Sc-P co-doped Pbcn HfO2 (3.12 cat.% Sc, 3.12 cat.% P) (stress-free, one quasi-random Hf30ScPO64 cell) was studied in r²SCAN+rVV10, where its mean q_B(Sc) equals 2.14 e, its mean q_B(Hf) equals 2.73 e, its mean q_B(P) equals 3.83 e and its mean q_B(O) equals -1.38 e.
An O atom (neighbours Ga at 1.83 Å (which has 4 O), Ga at 1.87 Å (4 O), Zn at 2.04 Å (5 O); 2.43 Å from the defect) at interstitial H (charge -1; as H on metal; nearest metals Ga at 1.5 Å, Zn at 2.2 Å, Ga at 2.7 Å, Ga at 3.0 Å and Ga at 3.3 Å) in amorphous Ga-Zn oxide (Ga:Zn = 5:1) was studied in LAK ΔSCF on r²SCAN geometries (remark: not checked against measurements; a learned potential made the glass; usually not the lowest form at this charge; includes a lasting rearrangement of the glass; without the cell's charged background, about 0.2 eV higher per unit of positive charge), where its O 1s core-level binding energy shift relative to the O average in the defect-free film equals -0.23 eV.
Within r²SCAN+rVV10, polar orthorhombic (Pca21) ZrO2 with Ca on 6.25% of the cation sites and Nb on 12.5% of the cation sites (stress-free, one quasi-random Zr26Nb4Ca2O64 cell) is found to have a V/N_cation of 33.90 Å3 and a mean polar displacement of the anions from their fluorite sites of 0.269 angstrom.
Within r²SCAN+rVV10, an isolated O adatom on single-layer MoSe2 (remark: not checked against measurements) is found to have an energy of adsorption from the free atom (negative for stable adsorption) of -2.737 eV.